r²SCAN gives SrAgBi (space group P4/nmm, no. 129) a lattice constant a of 4.863 Å, a lattice constant c of 7.594 Å, a density of 7.479 g/cm³, a mean distance to the nearest neighbour of 3.137 Å and a shortest distance between two atoms of 3.031 Å.
HSE06 gives Na replacing Cu (Na(Cu)) in cubic Cu3N (substitution level 1/24) a substitution energy of -0.01 eV.
r²SCAN predicts that RbCrSe2 (11-20) (space group P-3m1, no. 164) (7.6 Å thick film) has a mean distance to the nearest neighbour of 2.671 Å, a distance between the film's outermost nuclei of 7.064 Å and a shortest distance between two atoms of 2.404 Å.
HSE06 predicts that Nb3Ir4Zn (space group P4/mmm, no. 123) has a computed band gap of 0.00 eV.
HSE06 gives Rb replacing Na (Rb(Na)) in Na2CdBr4 (space group Cmmm, no. 65) (substitution level 1/8) a computed widest gap near the Fermi level of 4.343 eV and a computed gap between filled and empty levels of 4.343 eV.
PBEsol gives TiNb (100) (space group P4/nmm, no. 129) (13.0 Å thick film) a density of states within about 0.2 eV of the Fermi level of 1.543 states/eV per atom.
r²SCAN gives a neutral Ti vacancy defect (Vac(Ti)) (next to 6 Ge) in Ti3SiGe2 (space group P63/mmc, no. 194) (pure-element reservoirs, 36-atom supercell) a defect formation energy of 3.49 eV.
RS-DDH gives Rb replacing Ba (Rb(Ba)) in Ba3NiO4 (space group R-3c, no. 167) (substitution level 1/12) (remark: doubtful) a computed widest gap near the Fermi level of 1.797 eV.
PBEsol predicts that Pd3Ni (space group I4/mmm, no. 139) has a density of states within about 0.2 eV of the Fermi level of 1.646 states/eV per atom, a mean Fermi velocity of 2.653 10⁵ m/s, a spin polarisation near the Fermi level of -60.95 %, a shear modulus (Hill average) of 67.88 GPa, a Young's modulus (Hill average) of 183.4 GPa and an elastic constant C11 of 252.6 GPa.
r²SCAN predicts that a neutral Ge antisite on the Au site (Ge(Au)) (4-fold site) in Ba2Au6Ge3 (space group P31m, no. 157) (pure-element reservoirs, 33-atom supercell) has a defect formation energy of 0.13 eV.
r²SCAN gives CsO3Cl (11-20) (space group R3m, no. 160) (9.5 Å thick film) a surface energy of 0.18 J/m2.
r²SCAN predicts that MgGaAlSe2Te2 (space group P1, no. 1) has an energy of formation of -0.84 eV/atom.
r²SCAN gives a neutral Rh-on-Ir antisite (next to 8 Co and 4 Ni) in Ir2RhCo4Ni (space group P4/mmm) (32-atom cell) (remark: doubtful) a net spin moment of the cell of 46.58 μB.
HSE06 predicts that the (010) surface of Sr2HgAsSb (space group Cmc21) (16.7 Å film) has a computed band gap of 0.70 eV.
PBEsol gives the (111) surface of Sc2CrH6 (space group Fm-3m) (7.5 Å film) a surface energy of 1.10 J/m2.
PET-OMAD-S (machine-learned potential) predicts that B replacing C (B(C)) in V3GaC (space group Cmcm, no. 63) (substitution level 1/6) has a substitution energy of 0.92 eV.
AM05 predicts that a neutral Al antisite on the Ag site (Al(Ag)) (next to 2 Ag, 6 Al and 4 Co) in Co3Ag2Al3 (space group C2, no. 5) (supercell of 32 atoms) has a density of states within about 0.4 eV of the Fermi level of 0.960 states/eV per atom, a spin polarisation near the Fermi level of -53.18 %, a net spin moment of the cell of 11.18 μB and a largest spin moment on one atom of 1.248 μB.
vdW-DF-C09 gives a sheet of AlSCl (space group P3m1) (3 layers) a cleavage energy of 0.48 J/m2.
PBEsol predicts that Ga replacing Si (Ga(Si)) in epsilon-FeSi-type NiSi (25% Ga doping) has a density of states within about 0.4 eV of the Fermi level of 0.329 states/eV per atom.
HISS predicts that NaAuSe2 (010) (space group P21/c, no. 14) (4.2 Å thick film) has a computed band gap of 2.44 eV.
mBEEF gives the (001) surface of RbAuBr4 (space group P21/c) (8.7 Å film) (remark: doubtful: it includes the strain energy of another functional's geometry) a surface energy of 0.09 J/m2.
r²SCAN predicts that Se substituting for As (next to 2 Al and 2 Ga) in Ga3AlAs4 (space group P-4m2) (1 in 16) (remark: doubtful) has a substitution energy of 0.60 eV.
PBEsol predicts that Pd3Tl2Se2 (space group R-3m, no. 166) has an elastic constant C33 of 96.94 GPa, an elastic constant C44 of 17.61 GPa, a Poisson's ratio (Hill average) of 0.366, a longitudinal speed of sound in a polycrystal of 2.984 km/s, a transverse speed of sound in a polycrystal of 1.373 km/s and an elastic Debye temperature of 168.9 K.
MACE-MPA-0 (machine-learned potential) predicts that Mg2CdZnO4 (space group P3m1, no. 156) has a bulk modulus of 106 GPa.
LDA predicts that AuAg3 (010) (space group C2/m, no. 12) (7.2 Å thick film) has a work function of 4.60 eV.
HSE06 predicts that TiTaMn (space group I4mm) has a computed band gap of 0.00 eV.
PBEsol+SOC predicts that Ti replacing Y (Ti(Y)) (site 2 of 2) in CaY2ZrO6 (space group R3, no. 146) (substitution level 1/8) has a net spin moment of the cell of 0.999 μB, a largest spin moment on one atom of 0.737 μB and a largest orbital moment on one atom, in size of 0.003 μB.
r²SCAN+rVV10 gives a sheet of VTe2 (space group R3m) (4 layers) a net moment of 0.33 μB/atom.
PBEsol gives a (100)-cut slab of TaWMo (~13 Å thick) a work function of 4.28 eV.
WC predicts that BaCuBiTe3 (010) (space group P21/m, no. 11) (4.4 Å thick film) has an electron affinity of 2.99 eV.
r²SCAN+D3(BJ) predicts that a sheet of Zr4S5SeTe2 (space group Pm) (1 layer) has an energy of formation of -1.55 eV/atom.
r²SCAN predicts that Ru replacing Cu (Ru(Cu)) in SrCu2O3 (space group Cmmm, no. 65) (substitution level 1/12) has a lattice constant a of 3.964 Å, a lattice constant b of 11.55 Å, a lattice constant c of 3.507 Å, a mean distance from the doped site to its 4 nearest neighbours of 1.945 Å and a change in volume per atom of 1.440 %.